Computed values

gaseous Mo(EtCp)(CO)2, name: dicarbonyl(ethylcyclopentadienyl)molybdenum; r2SCAN-D4//ωB97X-D3(BJ); electronic spin-state splitting E_quartet − E_doublet: 0.25 eV
gaseous RuCl3(OH)⁺, doublet, cation of: trichloro(hydroxo)ruthenium; B2GP-PLYP-D3(BJ)//ωB97X-D3(BJ); electronic spin-state splitting E_quartet − E_doublet: 0.36 eV
gaseous MnCl(CO)3⁻, doublet, anion of: tricarbonylchloromanganese; r2SCAN-D4//ωB97X-D3(BJ); electronic spin-state splitting E_quartet − E_doublet: 0.65 eV
gaseous TaS, name: tantalum monosulfide; B2GP-PLYP-D3(BJ)//ωB97X-D3(BJ) (remark: a ground state's spin is unsure); electronic spin-state splitting E_quartet − E_doublet: 0.34 eV
gaseous Ta(NMe2)3⁻, doublet, anion of: tris(dimethylamido)tantalum; ωB97M-V//ωB97X-D3(BJ) (remark: the ion is at best metastable); electronic spin-state splitting E_quartet − E_doublet: 0.43 eV
gaseous ZrF, name: zirconium monofluoride; r2SCAN-D4//ωB97X-D3(BJ) (remark: a ground state's spin is unsure); electronic spin-state splitting E_quartet − E_doublet: -0.10 eV
gaseous W(OMe)4⁻, doublet, anion of: tetramethoxotungsten; B2GP-PLYP-D3(BJ)//ωB97X-D3(BJ); electronic spin-state splitting E_quartet − E_doublet: 0.50 eV
gaseous TiF2⁻, doublet, anion of: titanium difluoride; PBE0-D3(BJ)//ωB97X-D3(BJ); electronic spin-state splitting E_quartet − E_doublet: 0.05 eV
gaseous Mo(MeCp)(CO)2, name: dicarbonyl(methylcyclopentadienyl)molybdenum; PBE0-D3(BJ)//ωB97X-D3(BJ); electronic spin-state splitting E_quartet − E_doublet: 0.17 eV
gaseous Rh(OMe)⁻, doublet, anion of: methoxorhodium; ωB97M-V//ωB97X-D3(BJ) (remark: a ground state's spin is unsure; spin-contaminated); electronic spin-state splitting E_quartet − E_doublet: 0.08 eV
gaseous Fe(CO)3(OH2)⁻, doublet, in loosely held pieces, anion of: aquatricarbonyliron; PBE0-D3(BJ)//ωB97X-D3(BJ) (remark: a ground state's spin is unsure); electronic spin-state splitting E_quartet − E_doublet: 0.32 eV
gaseous W(CO)4⁺, doublet, cation of: tetracarbonyltungsten; ωB97M-V//ωB97X-D3(BJ); electronic spin-state splitting E_quartet − E_doublet: 0.25 eV
gaseous Ti(OEt)2⁻, doublet, anion of: diethoxotitanium; ωB97M-V//ωB97X-D3(BJ); electronic spin-state splitting E_quartet − E_doublet: 0.69 eV
gaseous IrF2(OH)⁺, doublet, cation of: difluoro(hydroxo)iridium; ωB97M-V//ωB97X-D3(BJ); electronic spin-state splitting E_quartet − E_doublet: 0.29 eV
gaseous Ta(O)H⁻, doublet, anion of: hydridooxotantalum; B2GP-PLYP-D3(BJ)//ωB97X-D3(BJ) (remark: spin-contaminated); electronic spin-state splitting E_quartet − E_doublet: 0.37 eV
gaseous W(PF3)2⁻, doublet, anion of: bis(trifluorophosphine)tungsten; PBE0-D3(BJ)//ωB97X-D3(BJ); electronic spin-state splitting E_quartet − E_doublet: 0.21 eV
gaseous RhMe⁺, doublet, cation of: methylrhodium; ωB97M-V//ωB97X-D3(BJ); electronic spin-state splitting E_quartet − E_doublet: 0.40 eV
gaseous RuF4⁺, doublet, cation of: ruthenium tetrafluoride; ωB97M-V//ωB97X-D3(BJ) (remark: a ground state's spin is unsure); electronic spin-state splitting E_quartet − E_doublet: 0.25 eV
gaseous ZrClBr⁻, doublet, anion of: bromochlorozirconium; PBE0-D3(BJ)//ωB97X-D3(BJ) (remark: a ground state's spin is unsure); electronic spin-state splitting E_quartet − E_doublet: -0.02 eV
gaseous Mo(CO)3(PF3)⁺, doublet, cation of: tricarbonyl(trifluorophosphine)molybdenum; r2SCAN-D4//ωB97X-D3(BJ); electronic spin-state splitting E_quartet − E_doublet: 0.54 eV
gaseous MoMe(CO)2, name: dicarbonyl(methyl)molybdenum; B2GP-PLYP-D3(BJ)//ωB97X-D3(BJ); electronic spin-state splitting E_quartet − E_doublet: 0.67 eV
gaseous RhOF2, name: difluorooxorhodium; B2GP-PLYP-D3(BJ)//ωB97X-D3(BJ); electronic spin-state splitting E_quartet − E_doublet: 1.01 eV
gaseous Ru(CO)⁻, doublet, anion of: carbonylruthenium; ωB97M-V//ωB97X-D3(BJ); electronic spin-state splitting E_quartet − E_doublet: 0.50 eV
gaseous ZrBr2⁻, doublet, anion of: zirconium dibromide; PBE0-D3(BJ)//ωB97X-D3(BJ) (remark: a ground state's spin is unsure); electronic spin-state splitting E_quartet − E_doublet: -0.07 eV
gaseous CoMe(CO)2⁺, doublet, cation of: dicarbonyl(methyl)cobalt; PBE0-D3(BJ)//ωB97X-D3(BJ) (remark: a ground state's spin is unsure); electronic spin-state splitting E_quartet − E_doublet: 0.07 eV
gaseous RuH4⁺, doublet, rearranged, cation of: ruthenium tetrahydride; ωB97M-V//ωB97X-D3(BJ); electronic spin-state splitting E_quartet − E_doublet: 0.16 eV